Relaxed structures from a DFT study of interstitial H in amorphous In-Si-Zn oxide (In:Si:Zn = 3:1:2)

They can include metastable forms and reference structures, such as a clean host or a free molecule. Learned potentials proposed many of the starting structures, and made any amorphous part.

A periodic cell (HIn30O85Si10Zn20, charge +1), relaxed in HSE06:
146
Lattice="12.2316 0 0 0 12.2316 0 0 0 12.2316" pbc="T T T"
Zn 7.376 9.817 0.037
O 5.577 3.512 0.126
Zn 11.026 1.297 0.286
Zn 3.794 4.586 0.284
Zn 8.688 6.798 0.296
O 11.676 11.546 0.322
O 10.641 3.274 0.395
O 7.953 4.998 0.426
Si 11.685 4.47 0.451
Zn 7.861 0.674 0.586
O 4.893 6.281 0.643
O 2.993 2.785 0.746
O 1.199 7.231 0.685
O 3.83 8.962 0.656
O 10.962 8.99 0.67
O 0.84 1.438 0.9
In 4.877 1.772 1.045
O 10.982 5.816 1.018
Zn 1.145 11.137 1.197
O 6.134 0.114 1.297
O 0.768 4.079 1.33
O 9.433 1.162 1.571
Si 1.603 2.716 1.591
H 8.919 10.818 1.593
Zn 9.173 3.165 1.771
In 6.381 4.775 1.754
O 6.468 9.457 1.766
O 3.102 11.63 1.835
Si 1.036 7.784 2.192
O 1.401 9.38 2.192
O 9.038 7.447 2.279
O 4.197 4.615 2.496
O 7.393 3.205 2.64
In 4.284 6.661 2.613
O 8.803 10.664 2.56
In 3.5 9.688 2.713
Zn 7.259 8.078 2.942
In 10.34 9.116 2.854
O 2.15 6.948 3.027
O 11.881 7.564 3.032
O 11.396 10.917 3.025
In 6.698 11.073 3.074
O 4.721 1.876 3.23
O 1.942 2.573 3.16
In 10.31 6.049 3.203
O 10.254 3.987 3.298
O 6.415 6.283 3.285
In 9.901 0.118 3.388
In 3.477 0.331 3.797
O 4.282 8.191 3.924
O 11.158 1.632 4.008
O 4.798 10.93 3.98
Zn 0.616 10.649 4.148
O 7.788 0.442 4.157
In 3.52 3.711 4.218
In 6.591 2.237 4.255
O 7.058 9.311 4.545
O 1.633 0.046 4.621
Si 10.623 3.054 4.606
Zn 0.822 1.87 4.667
O 2.229 9.577 4.756
O 9.879 8.907 4.876
In 2.023 7.527 5.04
Zn 6.408 5.598 5.088
O 5.407 3.859 5.178
O 3.209 5.683 5.323
O 9.852 6.024 5.254
O 11.942 3.55 5.42
O 9.274 2.804 5.513
In 5.248 9.224 5.484
O 9.983 11.749 5.701
O 2.403 2.759 5.787
Zn 8.468 9.922 5.781
O 3.927 0.619 5.957
O 0.106 10.431 6.073
O 5.388 6.989 6.213
O 0.472 7.166 6.276
In 10.666 7.647 6.294
In 8.41 0.752 6.352
O 6.569 1.75 6.367
Zn 9.087 4.618 6.382
In 2.195 10.78 6.505
Si 3.986 6.221 6.643
Si 10.985 10.957 6.734
Si 2.993 1.648 6.794
O 7.248 11.122 6.824
Zn 5.518 12.142 6.819
O 7.216 5.024 6.875
O 4.213 10.265 6.93
O 1.733 0.67 7.33
In 5.693 3.47 7.321
Zn 0.073 4.067 7.27
O 3.011 7.37 7.275
O 10.121 9.745 7.382
O 4.389 5.176 7.808
O 10.434 4.403 7.856
O 11.472 11.97 7.931
O 3.838 2.286 7.997
In 6.662 6.741 8.137
O 12.046 2.284 8.194
O 8.624 7.258 8.21
Si 0.4 0.814 8.341
In 1.03 7.376 8.329
O 1.872 9.618 8.324
O 8.871 1.203 8.356
O 11.162 7.395 8.402
O 5.818 8.626 8.358
Zn 3.838 8.857 8.458
O 5.675 0.115 8.799
O 1.099 5.13 8.768
In 6.471 10.443 9.007
In 10.145 2.697 9.188
In 9.823 5.832 9.218
Zn 7.142 1.403 9.261
In 9.696 8.781 9.274
O 6.051 2.998 9.374
O 8.41 10.343 9.596
O 1.002 0.186 9.699
Zn 4.591 1.552 9.662
Zn 4.094 5.83 9.684
O 8.856 4.149 9.972
O 6.036 5.948 10.012
In 0.93 10.302 10.045
In 9.362 12.058 10.104
O 3.796 7.759 10.201
O 1.519 2.885 10.34
Si 1.388 4.463 10.257
O 0.912 8.139 10.396
O 11.027 10.137 10.477
O 10.733 1.245 10.555
O 9.916 7.166 10.834
In 6.995 4.256 10.882
O 2.747 5.141 10.891
O 7.809 0.936 10.978
O 5.722 10.126 11.05
O 0.043 4.958 11.178
In 1.928 1.12 11.328
O 4.038 0.836 11.392
In 5.455 7.854 11.531
O 2.107 11.024 11.611
Zn 2.519 8.024 11.669
O 7.461 7.999 11.685
In 11.72 7.304 11.761
Si 10.696 10.363 12.1
O 9.134 10.842 12.215
In 4.199 10.991 12.157

A periodic cell (HIn30O85Si10Zn20, charge +1), relaxed in r2SCAN:
146
Lattice="12.2316 0 0 0 12.2316 0 0 0 12.2316" pbc="T T T"
Zn 7.164 10.054 0.09
Zn 11.021 1.436 0.247
O 5.604 3.383 0.197
O 7.676 5.391 0.189
Zn 3.816 4.499 0.285
O 3.838 8.989 0.34
O 10.56 3.426 0.4
Zn 8.739 7.176 0.427
O 11.446 11.649 0.374
Zn 8.07 0.745 0.524
Si 11.629 4.606 0.451
O 4.838 6.294 0.55
O 2.951 2.71 0.714
O 10.699 9.116 0.694
O 1.165 7.413 0.781
O 0.723 1.516 0.999
In 4.836 1.539 1.037
O 10.951 5.938 1.097
O 0.779 4.192 1.198
O 6.465 0.282 1.412
Zn 0.747 11.08 1.449
O 9.575 1.252 1.617
Si 1.555 2.814 1.57
O 3.698 11.829 1.604
In 6.316 4.796 1.739
O 6.32 9.598 1.842
Zn 9.339 3.135 1.987
Si 1.115 7.933 2.312
In 4.181 9.83 2.278
O 4.168 4.613 2.419
O 8.976 7.498 2.364
O 1.658 9.486 2.378
In 4.185 6.661 2.529
O 7.556 3.454 2.682
O 8.893 10.733 2.712
In 10.286 9.225 2.916
Zn 7.168 8.118 3
O 11.651 10.898 3.024
O 1.866 2.835 3.138
O 2.1 6.927 3.132
O 11.903 7.749 3.078
In 6.932 11.22 3.129
In 10.067 0.096 3.349
O 4.741 1.934 3.257
In 10.34 6.153 3.288
O 6.35 6.31 3.262
O 10.402 4.063 3.381
O 4.363 8.309 3.643
In 3.594 0.289 3.766
O 4.99 11.024 4.038
O 1.65 0.089 4.127
O 11.2 1.674 4.096
O 7.93 0.641 4.179
In 6.653 2.339 4.18
In 3.527 3.732 4.178
Zn 0.905 10.53 4.221
Zn 0.878 1.837 4.526
O 7.006 9.237 4.602
Si 10.716 3.117 4.703
O 9.908 8.919 4.943
O 5.43 3.927 5.12
Zn 6.404 5.69 5.08
In 1.954 7.501 5.149
O 2.542 9.501 5.14
O 9.815 6.065 5.31
O 3.203 5.677 5.36
In 5.076 9.239 5.376
O 12.028 3.628 5.499
O 2.479 2.582 5.637
O 9.345 2.869 5.586
Zn 8.455 9.939 5.694
O 10.058 11.722 5.702
O 3.763 0.278 6.078
O 0.258 10.535 6.105
In 8.49 0.81 6.284
O 6.526 1.738 6.295
O 5.346 7.045 6.255
Zn 9.09 4.66 6.441
O 0.404 7.172 6.39
In 10.581 7.655 6.442
Si 2.928 1.526 6.749
Si 3.977 6.219 6.686
Si 11.065 10.941 6.735
O 7.297 11.153 6.743
Zn 5.602 12.183 6.692
In 2.361 10.716 6.799
O 7.203 5.02 6.853
In 5.659 3.451 7.236
O 4.478 10.077 7.216
O 1.607 0.644 7.255
Zn 0.068 4.136 7.324
O 2.966 7.326 7.343
O 10.281 9.693 7.423
O 4.417 5.153 7.825
O 3.756 2.253 7.906
O 10.432 4.482 7.909
O 11.424 11.951 7.998
O 12.01 2.297 8.17
In 6.692 6.591 8.234
O 8.643 7.257 8.204
Si 0.346 0.822 8.345
O 8.843 1.262 8.316
In 1.018 7.379 8.443
O 1.935 9.636 8.546
O 11.158 7.405 8.572
Zn 3.875 8.681 8.564
O 5.641 0.105 8.7
O 1.081 5.14 8.803
In 6.362 10.375 8.808
O 5.858 8.361 8.937
Zn 7.083 1.297 9.169
In 10.141 2.742 9.185
O 5.962 2.906 9.253
In 9.619 8.844 9.308
In 9.845 5.872 9.357
O 8.326 10.449 9.419
Zn 4.497 1.507 9.535
O 1.046 0.221 9.678
Zn 4.147 5.614 9.766
O 8.877 4.168 10.039
In 9.296 12.132 10.031
O 6.088 5.719 10.111
O 3.646 7.521 10.163
In 0.787 10.367 10.161
Si 1.278 4.499 10.315
O 10.72 1.263 10.536
O 1.18 2.925 10.47
O 0.838 8.214 10.49
O 10.884 10.225 10.521
In 7.039 3.754 10.872
O 2.707 5.028 10.93
O 9.823 7.28 10.935
O 5.666 10.296 10.931
O 7.811 1.478 10.98
O 3.916 0.858 11.223
O 12.174 5.157 11.174
In 5.446 7.892 11.266
In 1.804 1.184 11.406
Zn 2.474 7.892 11.652
H 7.09 5.92 11.841
O 7.38 8.201 11.797
In 3.939 11.01 11.79
O 1.814 11.145 11.837
In 11.65 7.46 11.867
O 8.906 11.073 12.043
Si 10.443 10.504 12.127

A periodic cell (HIn30O85Si10Zn20, charge +1), relaxed in HSE06:
146
Lattice="12.2316 0 0 0 12.2316 0 0 0 12.2316" pbc="T T T"
Zn 7.207 9.978 0.067
O 5.619 3.413 0.18
Zn 11.028 1.414 0.252
Zn 3.809 4.529 0.27
O 7.598 5.444 0.252
O 3.856 9.019 0.318
O 10.563 3.408 0.424
Si 11.625 4.59 0.45
Zn 8.815 7.175 0.445
O 11.477 11.618 0.359
Zn 8.097 0.674 0.549
O 4.772 6.316 0.519
O 2.98 2.733 0.717
O 10.759 9.076 0.71
O 1.173 7.401 0.778
O 0.754 1.525 0.964
In 4.851 1.561 1.023
O 10.951 5.925 1.087
O 0.787 4.192 1.176
Zn 0.754 11.06 1.447
O 6.485 0.369 1.488
Si 1.573 2.822 1.546
O 9.599 1.216 1.643
O 3.759 11.824 1.571
In 6.306 4.741 1.798
O 6.381 9.631 1.846
Zn 9.345 3.098 2.018
In 4.27 9.845 2.227
Si 1.107 7.926 2.305
O 4.19 4.628 2.436
O 9.006 7.498 2.388
O 1.62 9.48 2.363
In 4.185 6.673 2.5
O 7.556 3.427 2.723
O 8.896 10.721 2.817
In 10.302 9.22 2.937
Zn 7.184 8.119 3.021
O 11.633 10.894 3.031
O 1.861 2.859 3.116
O 2.113 6.943 3.124
O 11.908 7.719 3.088
In 6.945 11.255 3.127
O 6.346 6.307 3.25
O 4.73 1.942 3.256
In 10.352 6.14 3.303
In 10.077 0.089 3.39
O 10.4 4.058 3.397
O 4.387 8.331 3.584
In 3.617 0.279 3.738
O 1.67 0.083 4.011
O 5.011 11.031 4.015
O 11.201 1.674 4.136
O 7.923 0.644 4.219
In 6.633 2.314 4.198
In 3.521 3.726 4.17
Zn 0.924 10.528 4.19
Zn 0.89 1.814 4.475
O 6.98 9.202 4.639
Si 10.715 3.123 4.728
O 9.906 8.913 4.957
O 5.413 3.914 5.123
Zn 6.364 5.679 5.07
In 1.937 7.489 5.133
O 2.534 9.474 5.133
O 3.18 5.683 5.339
O 9.832 6.061 5.322
In 5.041 9.253 5.34
O 12.006 3.662 5.521
O 2.467 2.57 5.61
O 9.342 2.873 5.599
Zn 8.442 9.954 5.665
O 10.035 11.708 5.73
O 3.74 0.274 6.049
O 0.274 10.599 6.069
In 8.476 0.809 6.316
O 6.515 1.746 6.31
O 5.314 7.03 6.256
Zn 9.079 4.659 6.449
O 0.407 7.218 6.391
In 10.595 7.653 6.43
Si 2.921 1.525 6.728
Si 3.942 6.203 6.673
Si 11.083 10.947 6.732
Zn 5.58 12.187 6.719
In 2.346 10.711 6.777
O 7.293 11.156 6.766
O 7.18 5.037 6.855
In 5.656 3.457 7.239
O 4.443 10.1 7.159
O 1.603 0.665 7.257
O 2.948 7.306 7.349
Zn 0.019 4.111 7.361
O 10.371 9.668 7.431
O 4.357 5.115 7.791
O 3.776 2.239 7.871
O 10.376 4.446 7.966
O 11.433 11.956 7.989
O 11.983 2.294 8.207
In 6.669 6.668 8.155
O 8.627 7.254 8.238
Si 0.341 0.829 8.349
O 8.833 1.258 8.328
In 1 7.372 8.439
Zn 3.867 8.715 8.513
O 1.915 9.644 8.52
O 11.142 7.347 8.559
O 5.653 0.11 8.715
O 1.065 5.141 8.805
In 6.424 10.409 8.817
O 5.853 8.424 8.883
Zn 7.086 1.343 9.227
In 10.093 2.72 9.228
O 5.966 2.944 9.279
In 9.681 8.825 9.287
In 9.793 5.857 9.373
O 8.38 10.401 9.425
Zn 4.501 1.515 9.52
O 1.047 0.216 9.67
Zn 4.051 5.675 9.684
O 6.003 5.823 10.015
O 8.82 4.16 10.095
O 3.636 7.577 10.132
In 9.301 12.099 10.059
In 0.811 10.362 10.15
Si 1.272 4.495 10.31
O 10.726 1.248 10.542
O 1.237 2.922 10.456
O 0.845 8.199 10.473
O 10.929 10.179 10.529
In 6.906 4.051 10.823
O 2.685 5.062 10.916
O 9.844 7.273 10.938
O 5.697 10.28 10.932
O 7.861 1.18 10.964
O 3.923 0.87 11.22
O 12.157 5.124 11.165
In 5.425 7.909 11.209
In 1.814 1.172 11.384
Zn 2.488 7.898 11.657
In 11.681 7.432 11.849
In 3.969 11.026 11.764
O 1.854 11.142 11.798
O 7.326 8.093 11.864
H 7.03 6.16 12.144
Si 10.49 10.453 12.13
O 8.947 10.966 12.086

A periodic cell (HIn30O85Si10Zn20, charge -1), relaxed in r2SCAN:
146
Lattice="12.2316 0 0 0 12.2316 0 0 0 12.2316" pbc="T T T"
Zn 7.184 9.997 0.025
Zn 11.009 1.427 0.231
O 5.594 3.393 0.153
Zn 3.836 4.464 0.262
O 3.879 8.998 0.28
O 10.635 3.41 0.375
O 7.901 5.088 0.376
Zn 8.583 6.907 0.357
O 11.453 11.654 0.363
Si 11.698 4.586 0.472
O 4.83 6.261 0.51
Zn 8.087 0.637 0.562
O 2.971 2.674 0.725
O 1.202 7.411 0.797
O 10.829 9.12 0.759
O 0.74 1.482 1.01
In 4.876 1.552 1.034
O 11.041 5.911 1.137
O 0.839 4.161 1.229
Zn 0.731 11.044 1.428
O 6.481 0.33 1.514
O 9.567 1.295 1.609
Si 1.584 2.764 1.589
O 3.692 11.854 1.571
In 6.358 4.775 1.72
Zn 9.243 3.227 1.849
O 6.341 9.622 1.772
In 4.228 9.85 2.209
O 8.976 7.485 2.321
Si 1.115 7.94 2.323
O 4.162 4.598 2.417
O 1.655 9.496 2.379
In 4.179 6.639 2.49
O 8.918 10.76 2.644
O 7.532 3.437 2.766
Zn 7.152 8.113 2.901
In 10.251 9.225 2.963
O 11.646 10.905 3.027
O 2.1 6.929 3.135
O 11.912 7.763 3.112
O 1.901 2.747 3.156
O 6.342 6.311 3.232
In 6.955 11.179 3.164
In 10.058 0.115 3.344
O 4.741 1.944 3.277
O 10.371 4.062 3.331
In 10.314 6.15 3.273
O 4.383 8.311 3.546
In 3.578 0.303 3.736
O 4.939 11.017 3.984
O 11.213 1.687 4.055
O 7.945 0.604 4.211
In 6.661 2.307 4.223
In 3.536 3.713 4.189
Zn 0.905 10.519 4.197
O 1.669 0.068 4.263
O 6.939 9.32 4.438
Zn 0.869 1.832 4.582
Si 10.701 3.125 4.653
Zn 6.398 5.665 5.034
O 9.84 8.902 4.986
O 5.414 3.924 5.149
In 1.897 7.476 5.146
O 2.578 9.443 5.13
O 3.118 5.642 5.34
O 9.848 6.04 5.317
In 5.024 9.24 5.314
O 12.028 3.632 5.446
O 9.36 2.872 5.57
O 2.456 2.614 5.693
O 10.164 11.758 5.73
Zn 8.214 9.552 5.9
O 3.852 0.358 6.031
O 0.281 10.441 6.078
O 5.258 7.017 6.178
In 8.517 0.721 6.3
O 6.597 1.789 6.334
O 0.387 7.126 6.413
Zn 9.104 4.643 6.46
In 10.576 7.628 6.476
Si 3.92 6.174 6.649
Zn 5.633 0.01 6.716
Si 11.099 10.882 6.729
O 7.279 11.17 6.746
Si 2.984 1.541 6.758
O 7.216 5.091 6.807
H 7.411 8.421 6.847
In 2.366 10.701 6.762
O 4.453 10.089 7.17
O 1.694 0.594 7.26
In 5.73 3.502 7.275
Zn 0.088 4.09 7.287
O 2.948 7.298 7.341
O 10.358 9.632 7.46
O 4.339 5.087 7.763
O 3.8 2.257 7.93
O 10.472 4.414 7.914
In 6.771 6.875 8
O 11.534 11.853 8.012
O 12.062 2.232 8.117
Si 0.412 0.768 8.335
O 8.878 1.21 8.315
O 8.774 7.103 8.339
In 1.055 7.351 8.47
O 1.944 9.619 8.53
O 11.225 7.343 8.628
Zn 3.858 8.698 8.55
O 5.7 0.174 8.704
O 1.096 5.086 8.794
In 6.406 10.43 8.803
O 5.797 8.444 8.991
Zn 7.143 1.404 9.245
In 10.18 2.663 9.167
O 6.027 3.003 9.327
In 9.955 5.768 9.439
In 9.667 8.76 9.351
O 8.379 10.359 9.394
Zn 4.569 1.556 9.565
O 1.122 0.199 9.675
Zn 4.117 5.613 9.653
O 6.064 5.87 9.932
O 8.901 4.079 10.03
In 9.314 12.055 10.049
O 3.598 7.484 10.129
In 0.801 10.349 10.149
Si 1.305 4.453 10.304
O 10.787 1.197 10.508
O 1.159 2.884 10.48
O 0.851 8.21 10.519
O 10.921 10.165 10.549
In 7.008 4.18 10.881
O 2.761 4.939 10.878
O 5.737 10.405 10.918
O 7.894 1.133 10.97
O 9.855 7.208 10.996
O 3.933 0.871 11.216
O 0.01 5.145 11.193
In 5.493 7.743 11.179
In 1.823 1.157 11.42
Zn 2.495 7.92 11.65
In 3.978 11.018 11.746
O 7.384 8.144 11.774
O 1.837 11.12 11.829
In 11.662 7.453 11.919
O 8.943 10.958 12.065
Si 10.485 10.46 12.154

A periodic cell (HIn30O85Si10Zn20, charge -1), relaxed in HSE06:
146
Lattice="12.2316 0 0 0 12.2316 0 0 0 12.2316" pbc="T T T"
Zn 7.187 9.988 0.009
Zn 11.015 1.428 0.234
O 5.602 3.395 0.159
Zn 3.842 4.469 0.261
Zn 8.588 6.918 0.35
O 3.895 9.023 0.269
O 11.475 11.647 0.342
O 10.639 3.41 0.408
O 7.843 5.128 0.357
Si 11.703 4.583 0.473
O 4.789 6.272 0.518
Zn 8.095 0.622 0.572
O 2.996 2.682 0.736
O 1.205 7.426 0.799
O 10.85 9.122 0.758
O 0.763 1.495 0.984
In 4.886 1.556 1.035
O 11.058 5.908 1.139
O 0.856 4.165 1.206
Zn 0.723 11.033 1.433
O 6.493 0.363 1.543
O 9.581 1.275 1.622
Si 1.6 2.774 1.573
O 3.736 11.846 1.554
In 6.361 4.767 1.732
O 6.377 9.634 1.778
Zn 9.268 3.194 1.906
In 4.288 9.853 2.18
O 8.995 7.486 2.329
Si 1.109 7.945 2.325
O 4.19 4.606 2.442
O 1.627 9.499 2.383
In 4.181 6.639 2.496
O 8.919 10.765 2.675
O 7.528 3.431 2.774
Zn 7.168 8.113 2.917
In 10.254 9.232 2.958
O 11.627 10.908 3.033
O 1.894 2.782 3.141
O 2.101 6.942 3.133
O 11.908 7.756 3.111
O 6.341 6.314 3.227
In 6.964 11.187 3.17
O 4.737 1.935 3.284
In 10.329 6.155 3.277
In 10.057 0.113 3.365
O 10.374 4.074 3.357
O 4.379 8.324 3.523
In 3.592 0.287 3.722
O 4.949 11.016 3.968
O 11.198 1.692 4.074
O 1.673 0.08 4.165
O 7.936 0.607 4.23
In 6.653 2.299 4.222
In 3.543 3.699 4.184
Zn 0.907 10.531 4.191
O 6.923 9.325 4.447
Zn 0.87 1.832 4.541
Si 10.699 3.132 4.676
Zn 6.368 5.669 5.039
O 9.844 8.91 4.976
In 1.915 7.469 5.138
O 2.563 9.434 5.135
O 5.412 3.914 5.15
O 3.114 5.643 5.34
O 9.879 6.058 5.322
In 5.007 9.248 5.295
O 12.023 3.635 5.463
O 9.357 2.889 5.583
O 2.463 2.586 5.665
O 10.143 11.762 5.742
Zn 8.211 9.552 5.894
O 3.823 0.322 6.025
O 0.283 10.487 6.072
O 5.236 7.015 6.183
In 8.491 0.706 6.315
O 6.581 1.783 6.33
O 0.411 7.179 6.407
In 10.617 7.655 6.441
Zn 9.104 4.667 6.459
Zn 5.612 0.002 6.735
Si 2.974 1.521 6.741
Si 3.909 6.165 6.654
Si 11.096 10.897 6.727
O 7.205 5.101 6.814
H 7.432 8.367 6.829
In 2.358 10.679 6.771
O 7.27 11.161 6.764
O 4.432 10.075 7.143
O 1.68 0.594 7.261
In 5.736 3.502 7.269
Zn 0.062 4.072 7.313
O 2.939 7.272 7.365
O 10.383 9.629 7.45
O 4.329 5.066 7.751
O 3.803 2.236 7.901
O 10.448 4.409 7.943
In 6.76 6.888 7.998
O 11.517 11.865 8.008
O 12.045 2.227 8.14
Si 0.4 0.768 8.337
O 8.863 1.209 8.318
O 8.728 7.108 8.426
In 1.033 7.342 8.469
Zn 3.865 8.692 8.539
O 1.936 9.617 8.532
O 11.202 7.325 8.59
O 5.7 0.162 8.711
O 1.088 5.09 8.803
In 6.434 10.435 8.831
O 5.801 8.465 8.986
In 10.15 2.66 9.171
Zn 7.136 1.405 9.262
O 6.026 3.006 9.318
In 9.687 8.755 9.337
In 9.927 5.768 9.45
O 8.41 10.358 9.391
Zn 4.563 1.554 9.547
Zn 4.089 5.62 9.631
O 1.1 0.19 9.674
O 6.037 5.871 9.921
O 8.888 4.076 10.053
O 3.617 7.495 10.137
In 9.313 12.054 10.057
In 0.815 10.338 10.152
Si 1.304 4.449 10.307
O 10.758 1.208 10.513
O 1.189 2.88 10.47
O 0.851 8.192 10.508
O 10.944 10.146 10.545
In 6.988 4.205 10.874
O 2.753 4.945 10.876
O 5.754 10.455 10.921
O 7.886 1.088 10.975
O 9.882 7.209 10.999
O 3.923 0.88 11.208
O 0.002 5.123 11.19
In 5.494 7.706 11.175
In 1.826 1.149 11.403
Zn 2.508 7.925 11.655
In 3.989 11.033 11.737
O 7.359 8.136 11.775
O 1.859 11.117 11.804
In 11.674 7.451 11.926
Si 10.507 10.453 12.143
O 8.967 10.943 12.065

A periodic cell (HIn30O85Si10Zn20, charge -1), relaxed in r2SCAN:
146
Lattice="12.2316 0 0 0 12.2316 0 0 0 12.2316" pbc="T T T"
Zn 7.193 9.994 0.063
O 5.519 3.395 0.176
Zn 3.757 4.475 0.212
Zn 10.994 1.434 0.264
O 10.586 3.396 0.35
Si 11.625 4.596 0.405
O 7.898 4.972 0.44
O 4.249 6.386 0.351
Zn 8.591 6.799 0.364
O 3.817 9.006 0.413
O 11.434 11.678 0.386
Zn 8.051 0.686 0.555
O 10.845 9.136 0.723
O 2.932 2.746 0.762
O 1.123 7.362 0.79
O 0.715 1.54 1.05
O 10.927 5.916 1.038
In 4.774 1.56 1.094
O 0.774 4.218 1.175
O 6.456 0.434 1.53
Zn 0.722 11.022 1.451
O 9.528 1.303 1.62
Si 1.533 2.849 1.609
O 3.674 11.836 1.685
Zn 9.221 3.254 1.838
In 6.338 4.62 1.761
O 6.244 9.767 1.813
O 9.014 7.509 2.294
Si 1.059 7.893 2.312
In 4.065 6.699 2.393
O 1.613 9.442 2.381
In 4.107 9.813 2.377
O 4.291 4.655 2.494
O 6.299 6.61 2.619
Zn 7.293 8.36 2.735
O 8.863 10.72 2.728
O 7.562 3.443 2.872
In 10.296 9.222 2.902
O 11.629 10.918 3.029
O 2.045 6.887 3.133
O 11.858 7.712 3.083
O 1.852 2.929 3.176
In 6.895 11.292 3.152
In 10.025 0.117 3.325
O 4.699 1.96 3.344
O 10.368 4.054 3.329
In 10.281 6.143 3.283
H 6.473 6.366 3.571
O 4.28 8.232 3.739
In 3.574 0.287 3.835
O 11.18 1.665 4.063
O 4.975 11.012 4.099
O 1.618 0.165 4.183
O 7.924 0.62 4.241
In 3.558 3.767 4.232
Zn 0.86 10.601 4.245
In 6.626 2.316 4.292
O 7.049 9.24 4.504
Zn 0.863 1.916 4.57
Si 10.671 3.104 4.647
O 9.92 8.899 4.933
In 2.06 7.577 5.125
O 2.478 9.617 5.073
O 5.444 3.922 5.26
O 3.233 5.69 5.348
O 9.872 6.027 5.344
Zn 6.645 5.51 5.385
In 5.184 9.197 5.383
O 12 3.594 5.453
O 9.331 2.853 5.574
O 2.476 2.634 5.721
Zn 8.468 9.922 5.667
O 10.04 11.705 5.729
O 3.752 0.313 6.123
O 0.25 10.579 6.134
In 8.48 0.782 6.334
O 5.443 6.977 6.308
O 6.508 1.69 6.379
O 0.485 7.253 6.373
In 10.651 7.651 6.418
Zn 9.103 4.625 6.462
Si 4.017 6.196 6.676
Zn 5.58 12.134 6.748
Si 2.91 1.548 6.813
In 2.363 10.738 6.793
Si 11.057 10.948 6.765
O 7.291 11.091 6.767
O 7.26 4.865 7.173
O 4.49 10.085 7.169
O 1.593 0.649 7.296
Zn 0.057 4.077 7.284
O 3.036 7.354 7.297
In 5.631 3.385 7.381
O 10.307 9.669 7.425
O 4.357 5.11 7.827
O 10.448 4.441 7.913
O 3.739 2.223 8.006
O 11.392 11.951 8.035
O 12.001 2.275 8.183
O 8.671 7.26 8.196
O 8.837 1.257 8.342
In 6.719 6.632 8.271
Si 0.332 0.801 8.394
In 1.068 7.366 8.438
Zn 3.898 8.726 8.543
O 1.955 9.633 8.531
O 11.197 7.374 8.559
O 5.662 0.127 8.749
O 1.057 5.078 8.733
In 6.41 10.407 8.861
O 5.885 8.404 8.951
In 10.129 2.73 9.219
Zn 7.096 1.367 9.261
In 9.87 5.856 9.331
In 9.675 8.82 9.299
O 5.943 2.935 9.432
O 8.374 10.403 9.454
Zn 4.51 1.489 9.643
O 1.052 0.166 9.702
Zn 4.062 5.659 9.704
O 8.851 4.177 10.017
O 6.001 5.834 10.139
O 3.618 7.566 10.101
In 9.334 12.103 10.051
Si 1.239 4.438 10.245
In 0.86 10.287 10.204
O 10.779 1.247 10.529
O 1.17 2.867 10.458
O 0.873 8.142 10.499
O 10.938 10.195 10.538
O 2.657 4.984 10.83
In 6.997 4.081 10.937
O 9.776 7.259 10.929
O 7.906 1.206 10.978
O 5.685 10.276 10.963
O 12.15 5.11 11.109
In 5.436 7.841 11.233
O 3.883 0.83 11.309
In 1.755 1.138 11.449
Zn 2.582 7.651 11.757
In 11.622 7.455 11.851
In 3.956 10.98 11.874
O 1.807 11.136 11.891
O 7.277 8.08 12.039
Si 10.487 10.483 12.137
O 8.933 10.966 12.087
